Simulation summary

[DFT (r2SCAN)] Ca2Ru3CuGe4 [P-4m2]: states at the Fermi level per eV per atom of its element (Ca 3d) = 0.26, states at the Fermi level per eV per atom of its element (Ru 4d) = 1.05, states at the Fermi level per eV per atom of its element (Cu 3d) = 0.20, states at the Fermi level per eV per atom of its element (Ge 4s) = 0.041, states at the Fermi level per eV per atom of its element (Ge 4p) = 0.29
[DFT (r2SCAN)] Y2Pt3CuAl4 [P-4m2]: states at the Fermi level per eV per atom of its element (Y 4d) = 1.02, states at the Fermi level per eV per atom of its element (Pt 5d) = 0.31, states at the Fermi level per eV per atom of its element (Cu 3d) = 0.13, states at the Fermi level per eV per atom of its element (Al 3p) = 0.60
[DFT (r2SCAN)] HfNb₃Co₈ [R3m]: states at the Fermi level per eV per atom of its element (Hf 5d) = 0.56, states at the Fermi level per eV per atom of its element (Nb 4d) = 0.89, states at the Fermi level per eV per atom of its element (Co 3d) = 0.55
[DFT (r2SCAN)] HfPdGa [P6̄2m]: states at the Fermi level per eV per atom of its element (Hf 5d) = 0.42, states at the Fermi level per eV per atom of its element (Pd 4d) = 0.12, states at the Fermi level per eV per atom of its element (Ga 4s) = 0.020, states at the Fermi level per eV per atom of its element (Ga 4p) = 0.12
[DFT (r2SCAN)] Y2InC [R-3m]: states at the Fermi level per eV per atom of its element (Y 4d) = 0.45, states at the Fermi level per eV per atom of its element (In 5s) = 0.058, states at the Fermi level per eV per atom of its element (In 5p) = 1.01, states at the Fermi level per eV per atom of its element (C 2p) = 0.14
[DFT (r2SCAN)] Sc₄Ru₂PdCu [R3̄m]: states at the Fermi level per eV per atom of its element (Sc 3d) = 0.43, states at the Fermi level per eV per atom of its element (Ru 4d) = 0.30, states at the Fermi level per eV per atom of its element (Pd 4d) = 0.14, states at the Fermi level per eV per atom of its element (Cu 3d) = 0.15
[DFT (r2SCAN)] Cu₂IrO₆ [Pnnm]: states at the Fermi level per eV per atom of its element (Cu 3d) = 0.64, states at the Fermi level per eV per atom of its element (Ir 5d) = 0.77, states at the Fermi level per eV per atom of its element (O 2p) = 0.40
[DFT (r2SCAN)] ordered LaGa₀.₅Al₃.₅ [P4̄m2]: states at the Fermi level per eV per atom of its element (La 5d) = 0.81, states at the Fermi level per eV per atom of its element (La 4f) = 0.18, states at the Fermi level per eV per atom of its element (Ga 4s) = 0.080, states at the Fermi level per eV per atom of its element (Ga 4p) = 0.14, states at the Fermi level per eV per atom of its element (Al 3p) = 0.21
[DFT (r2SCAN)] CrFeB [Pnma]: states at the Fermi level per eV per atom of its element (Cr 3d) = 0.80, states at the Fermi level per eV per atom of its element (Fe 3d) = 0.48, states at the Fermi level per eV per atom of its element (B 2p) = 0.051
[DFT (r2SCAN)] ZrTiAl [Cmcm]: states at the Fermi level per eV per atom of its element (Zr 4d) = 0.70, states at the Fermi level per eV per atom of its element (Ti 3d) = 0.96, states at the Fermi level per eV per atom of its element (Al 3p) = 0.25
[DFT (r2SCAN)] La₂Co₂Ge₂N [C2/m]: states at the Fermi level per eV per atom of its element (La 5d) = 0.38, states at the Fermi level per eV per atom of its element (La 4f) = 0.076, states at the Fermi level per eV per atom of its element (Co 3d) = 0.53, states at the Fermi level per eV per atom of its element (Ge 4s) = 0.020, states at the Fermi level per eV per atom of its element (Ge 4p) = 0.30, states at the Fermi level per eV per atom of its element (N 2p) = 0.14
[DFT (r2SCAN)] Ca₂AuIn₈ [P4/mmm]: states at the Fermi level per eV per atom of its element (Ca 3d) = 0.38, states at the Fermi level per eV per atom of its element (Au 5d) = 0.099, states at the Fermi level per eV per atom of its element (In 5s) = 0.10, states at the Fermi level per eV per atom of its element (In 5p) = 0.33
[DFT (r2SCAN)] Sc₆RhIn₃ [P2₁/m]: states at the Fermi level per eV per atom of its element (Sc 3d) = 0.72, states at the Fermi level per eV per atom of its element (Rh 4d) = 0.40, states at the Fermi level per eV per atom of its element (In 5s) = 0.033, states at the Fermi level per eV per atom of its element (In 5p) = 0.24
[DFT (r2SCAN)] NiPd₂Pt₂ [R3̄m]: states at the Fermi level per eV per atom of its element (Ni 3d) = 0.33, states at the Fermi level per eV per atom of its element (Pd 4d) = 1.15, states at the Fermi level per eV per atom of its element (Pt 5d) = 0.63
[DFT (r2SCAN)] Zr₄CuSnC₂ [P6̄m2]: states at the Fermi level per eV per atom of its element (Zr 4d) = 1.11, states at the Fermi level per eV per atom of its element (Cu 3d) = 0.17, states at the Fermi level per eV per atom of its element (Sn 5s) = 0.013, states at the Fermi level per eV per atom of its element (Sn 5p) = 0.16, states at the Fermi level per eV per atom of its element (C 2p) = 0.17
[DFT (r2SCAN)] Ti₅Pt₃ [P6₃/mcm]: states at the Fermi level per eV per atom of its element (Ti 3d) = 0.72, states at the Fermi level per eV per atom of its element (Pt 5d) = 0.12
[DFT (r2SCAN)] CaNi₄Ga₆ [P6̄m2]: states at the Fermi level per eV per atom of its element (Ca 3d) = 0.22, states at the Fermi level per eV per atom of its element (Ni 3d) = 0.42, states at the Fermi level per eV per atom of its element (Ga 4s) = 0.051, states at the Fermi level per eV per atom of its element (Ga 4p) = 0.21
[DFT (r2SCAN)] Sc8PTe3S3 [R-3m]: states at the Fermi level per eV per atom of its element (Sc 3d) = 0.61, states at the Fermi level per eV per atom of its element (P 3p) = 0.025, states at the Fermi level per eV per atom of its element (Te 5s) = 0.004, states at the Fermi level per eV per atom of its element (Te 5p) = 0.057, states at the Fermi level per eV per atom of its element (S 3p) = 0.028
[DFT (r2SCAN)] Ni₇Pt [Fm3̄m]: states at the Fermi level per eV per atom of its element (Ni 3d) = 1.11, states at the Fermi level per eV per atom of its element (Pt 5d) = 0.44
[DFT (r2SCAN)] Mn₅Fe₅Ga₂ [C2/m]: states at the Fermi level per eV per atom of its element (Mn 3d) = 0.43, states at the Fermi level per eV per atom of its element (Fe 3d) = 0.55, states at the Fermi level per eV per atom of its element (Ga 4s) = 0.035, states at the Fermi level per eV per atom of its element (Ga 4p) = 0.24
[DFT (r2SCAN)] Mn₄Ga₂CN [P3̄m1]: states at the Fermi level per eV per atom of its element (Mn 3d) = 0.35, states at the Fermi level per eV per atom of its element (Ga 4s) = 0.010, states at the Fermi level per eV per atom of its element (Ga 4p) = 0.15, states at the Fermi level per eV per atom of its element (C 2p) = 0.044, states at the Fermi level per eV per atom of its element (N 2p) = 0.10
[DFT (r2SCAN)] NiPt₄Al [Cmmm]: states at the Fermi level per eV per atom of its element (Ni 3d) = 0.80, states at the Fermi level per eV per atom of its element (Pt 5d) = 0.43, states at the Fermi level per eV per atom of its element (Al 3p) = 0.12
[DFT (r2SCAN)] GdIn [P4/mmm]: states at the Fermi level per eV per atom of its element (Gd 5d) = 0.79, states at the Fermi level per eV per atom of its element (Gd 4f) = 0.044, states at the Fermi level per eV per atom of its element (In 5s) = 0.045, states at the Fermi level per eV per atom of its element (In 5p) = 0.29
[DFT (r2SCAN)] Dy2Pd2In [P4/mbm]: states at the Fermi level per eV per atom of its element (Dy 5d) = 0.61, states at the Fermi level per eV per atom of its element (Pd 4d) = 0.12, states at the Fermi level per eV per atom of its element (In 5s) = 0.036, states at the Fermi level per eV per atom of its element (In 5p) = 0.59